| crystal | symmetry | system | method | result | experimental value |
|---|---|---|---|---|---|
| trigonal Pt3 S1 Se4 Te1 | P3m1 | Bi(Te), substituted fraction x = 1/4 | r²SCAN+D3(BJ) | cell parameter a 3.764 Å; unit cell dimension c 15.40 Å; average distance from the dopant site to its 3 nearest neighbors 2.717 Å; change in cell volume per atom -0.751 % | - |
| trigonal La<sub>2</sub>Zn<sub>3</sub>Al<sub>6</sub> | P31m | - | DFT-r2SCAN | cell parameter a 7.786 Å; unit cell dimension c 4.229 Å | - |
| monoclinic Ge<sub>9</sub>Si<sub>5</sub> | Cm | point defect P<sub>Si</sub> (site 2 of 5), 1 out of 15 | DFT-r2SCAN | cell parameter a 17.14 Å; lattice constant b 3.963 Å; unit cell dimension c 9.651 Å; average distance from the dopant site to its 4 nearest neighbors 2.414 Å; change in cell volume per atom -0.110 % | - |
| A15 Nb3Al | Pm-3n | Ga substituting for Al, 25% Ga | DFT-r2SCAN | cell parameter a 5.178 Å; change in cell volume per atom -0.365 % | - |
| monoclinic Co<sub>2</sub>Ni<sub>8</sub>Zn | C2/m | - | DFT-PBEsol | cell parameter a 12.59 Å; lattice constant b 3.479 Å; unit cell dimension c 5.497 Å; density ρ 9.320 g/cc; average nearest-neighbor distance ⟨d<sub>NN</sub>⟩ 2.431 Å; ∠(a, c) of the conventional cell 104.9 deg | - |
| SrCaSn2O6 | Pmn21 | Na substituting for Ca, 1 in 4 | DFT-r2SCAN | cell parameter a 8.003 Å; lattice constant b 5.706 Å; unit cell dimension c 5.633 Å; average distance from the dopant site to its 8 nearest neighbors 2.669 Å; change in cell volume per atom 0.161 % | - |
| tetragonal Ru<sub>5</sub>Sn<sub>7</sub> | I4mm | - | DFT-r2SCAN | cell parameter a 8.597 Å; unit cell dimension c 6.356 Å | - |
| monoclinic In<sub>2</sub>Al<sub>2</sub>AsSb<sub>3</sub> | Cm | point defect Ge<sub>As</sub> (next to 3 Al and 1 In), 1 out of 6 | DFT-r2SCAN | cell parameter a 7.613 Å; lattice constant b 4.396 Å; unit cell dimension c 29.22 Å; average distance from the dopant site to its 4 nearest neighbors 2.580 Å; change in cell volume per atom -0.286 % | - |
| rhombohedral CoFe | R-3m | - | DFT-PBEsol | cell parameter a 3.957 Å; unit cell dimension c 4.844 Å; density ρ 8.705 g/cc; average nearest-neighbor distance ⟨d<sub>NN</sub>⟩ 2.422 Å; average distance from Co to its 8 nearest neighbors 2.423 Å | CoFe (phase not stated): density = 8031 kg/m³ |
| orthorhombic Nb<sub>5</sub>B<sub>2</sub>P | Fmmm | point defect Bi<sub>P</sub>, 1 out of 4 | DFT-r2SCAN | cell parameter a 8.861 Å; lattice constant b 8.866 Å; unit cell dimension c 11.66 Å; average distance from the dopant site to its 10 nearest neighbors 2.807 Å; change in cell volume per atom 3.171 % | - |
| orthorhombic Cs<sub>2</sub>CaClI<sub>3</sub> | Immm | - | DFT-HSE06 | cell parameter a 5.412 Å; lattice constant b 6.182 Å; unit cell dimension c 19.77 Å; density ρ 3.626 g/cc; average nearest-neighbor distance ⟨d<sub>NN</sub>⟩ 3.229 Å; closest atom–atom distance 2.706 Å | - |
| Ti2GaC MAX phase | P63/mmc | - | DFT-PBEsol | cell parameter a 3.044 Å; unit cell dimension c 13.30 Å | a = 3.07, c = 13.52 Å (MAX phase) |
| In6PAs5 | R3 | O substituting for As (site 2 of 3), 1 in 20 | DFT-r2SCAN | cell parameter a 7.378 Å; unit cell dimension c 20.99 Å; average distance from the dopant site to its 4 nearest neighbors 2.314 Å; change in cell volume per atom -1.801 % | - |
| tetragonal Zn<sub>2</sub>SnSiP<sub>4</sub> | I-4 | - | DFT-r2SCAN | cell parameter a 5.514 Å; unit cell dimension c 10.89 Å | - |
| trigonal ZnCo<sub>11</sub>Al<sub>6</sub>Si<sub>12</sub> | P31m | - | DFT-r2SCAN | cell parameter a 6.813 Å; unit cell dimension c 9.165 Å | - |
| double perovskite Ba<sub>2</sub>CdReO<sub>6</sub> | - | point defect K<sub>Ba</sub>, 1 out of 8 | DFT-r2SCAN | cell parameter a 8.326 Å; average distance from the dopant site to its 12 nearest neighbors 3.005 Å; change in cell volume per atom -0.482 % | - |
| 2H-NbS<sub>2</sub> | - | point defect Ce<sub>Nb</sub>, with 25% cerium | r²SCAN+D3(BJ) | cell parameter a 3.434 Å; unit cell dimension c 12.09 Å; average distance from the dopant site to its 6 nearest neighbors 2.653 Å; change in cell volume per atom 7.397 % | - |
| monoclinic Hf<sub>2</sub>Ni<sub>3</sub>Cu<sub>4</sub> | C2/m | point defect Mn<sub>Hf</sub>, 1 out of 8 | DFT-r2SCAN | cell parameter a 4.726 Å; lattice constant b 8.163 Å; unit cell dimension c 6.257 Å; average distance from the dopant site to its 15 nearest neighbors 2.791 Å; change in cell volume per atom -0.742 % | - |
| rock-salt LaTe | - | - | DFT-r2SCAN | cell parameter a 6.494 Å; density ρ 6.463 g/cc; average nearest-neighbor distance ⟨d<sub>NN</sub>⟩ 3.247 Å; average distance from Te to its 6 nearest neighbors 3.247 Å | a = 6.429 Å (NaCl type), density = 6.68 g/cm³ (cubic, theoretical density) |
| trigonal InGaSe<sub>2</sub> | P3m1 | point defect Br<sub>Se</sub> (site 4 of 4), 1 out of 16 | r²SCAN+D3(BJ) | cell parameter a 3.889 Å; unit cell dimension c 16.51 Å; average distance from the dopant site to its 3 nearest neighbors 2.829 Å; change in cell volume per atom 0.464 % | - |
| YTaIr2Sb2 | Pmn21 | - | DFT-r2SCAN | cell parameter a 4.490 Å; lattice constant b 9.039 Å; unit cell dimension c 6.354 Å; density ρ 11.56 g/cc; average nearest-neighbor distance ⟨d<sub>NN</sub>⟩ 2.637 Å; closest atom–atom distance 2.500 Å | - |
| TiAgCuAl9 | P4mm | Ga substituting for Al (next to 8 Al, 2 Cu and 2 Ti), 1 in 36 | DFT-r2SCAN | cell parameter a 3.918 Å; unit cell dimension c 12.20 Å; average distance from the dopant site to its 12 nearest neighbors 2.804 Å; change in cell volume per atom -0.018 % | - |
| trigonal SnPtS<sub>4</sub> | P-3m1 | point defect As<sub>S</sub> (site 1 of 4), 1 out of 24 | r²SCAN+D3(BJ) | cell parameter a 3.622 Å; unit cell dimension c 21.40 Å; average distance from the dopant site to its 3 nearest neighbors 2.654 Å; change in cell volume per atom -1.978 % | - |
| orthorhombic PbCd<sub>7</sub>S<sub>8</sub> | Amm2 | - | DFT-r2SCAN | cell parameter a 8.453 Å; lattice constant b 8.436 Å; unit cell dimension c 11.90 Å | - |